DFT results

Task: estimate the r²SCAN with HSE06 band edges result for ZrGe2 on top of InAlAs2(001) (remark: this method failed a lab check: a barrier's change between two contacts on one III–V crystal; this method failed a lab check: a barrier's change between two nitrides or other such compounds on Si or Ge).
Answer: Schottky barrier height for electrons 0.75 eV and Schottky barrier height for holes 0.61 eV

Task: estimate the r²SCAN+rVV10 result for double-layer AuAgCl4.
Answer: interfacial work of separation 0.229 J m-2, tangential stiffness 20.5 GPa/nm and z_min(upper-layer nuclei) − z_max(lower-layer nuclei) 2.460 Å

Task: estimate the r²SCAN+rVV10 result for a chalcopyrite MgGeAs2(110)/tetragonal CdGeAs2(110) junction (remark: not checked against measurements).
Answer: valence band discontinuity ΔE_v (positive if higher in MgGeAs2) -0.34 eV and conduction band discontinuity ΔE_c (positive if higher in MgGeAs2) 0.76 eV

Q: What does r²SCAN+rVV10 with HSE06 band edges give for P-4m2 InGaP2(100) [zincblende (110)] on Fm-3m PbSe(100)?
A: The valence band discontinuity ΔE_v (positive if higher in InGaP2) is -0.35 eV.

Task: estimate the r²SCAN+rVV10 result for Pd(001) on top of Ga2O3(01−12) (corundum type).
Answer: separation between the metal and substrate slabs 1.94 Å

Task: estimate the r²SCAN+rVV10 result for fcc Au(111) on top of tetragonal Sr4As2O(001).
Answer: shortest interatomic distance across the interface 2.58 Å and interfacial dipole energy 2.53 eV

Task: estimate the r²SCAN with HSE06 band edges result for PtIn2 on top of AlN(000-1) (remark: this method failed its lab check).
Answer: Schottky barrier height for electrons 3.19 eV and Schottky barrier height for holes 2.42 eV

Task: estimate the r²SCAN with HSE06 band edges result for W5Si3 on top of Si(111), with segregated Pt (remark: this method failed its lab check).
Answer: Schottky barrier height for electrons 0.70 eV and Schottky barrier height for holes 0.42 eV

Q: What does r²SCAN+rVV10 give for hexagonal NbN(10-10) on top of β-Ta2N(11-2-1)?
A: The separation work is 4.17 J m-2, the shortest interatomic distance across the interface is 2.01 Å and the CPD is 1.14 eV.

Task: estimate the r²SCAN+rVV10 with HSE06 band edges result for Ibam V6Si5(110) on R-3m Sr3V2O8(01-12) (remark: this method failed a lab check: a barrier's change between two metals on one substrate).
Answer: Schottky barrier height for electrons 0.78 eV and Schottky barrier height for holes 4.45 eV

Q: What does r²SCAN+rVV10 with HSE06 band edges give for tetragonal ZrAl3(101)/monoclinic VS4(11-1) (remark: this method failed a lab check: a barrier's change between two metals on one substrate)?
A: The Schottky barrier height for electrons is 0.82 eV and the Schottky barrier height for holes is 0.74 eV.

Task: estimate the r²SCAN+rVV10 result for cubic Ti2C(100) on top of cubic GeTe(100) (remark: this method failed a lab check: work of separation).
Answer: separation work 2.02 J m-2

Task: estimate the r²SCAN+rVV10 result for R-3m Bi(0001) on P63/mmc Hf3Al3C5(0001).
Answer: separation work 1.31 J m-2, shortest interatomic distance across the interface 2.83 Å and CPD 0.86 eV

Task: estimate the r²SCAN+rVV10 with HSE06 band edges result for fcc Al(110)/perovskite SrBiO3(010) (remark: this method failed a lab check: a barrier's change between two metals on one substrate).
Answer: Schottky barrier height for electrons -0.21 eV and Schottky barrier height for holes 1.30 eV

Q: What does DFT (r2SCAN) give for amorphous Ga0.8Ba0.2O1.4 on 4H-SiC (remark: a learned potential made the glass)?
A: The mass density of the insulator is 4.841 g/cm3 and the optical dielectric constant of the insulator is 3.174.

Task: estimate the r²SCAN+rVV10 with HSE06 band edges result for a cubic SrZrO3(100)/tetragonal Sr2ZnN2(001) junction.
Answer: valence band discontinuity ΔE_v (positive if higher in SrZrO3) -1.35 eV and conduction band discontinuity ΔE_c (positive if higher in SrZrO3) 1.87 eV